First-principles data

PtSeBr$_{2}$ (P2$_{1}$/m, #11) | r2SCAN+rVV10 | enthalpy of formation: -0.47 eV atom⁻¹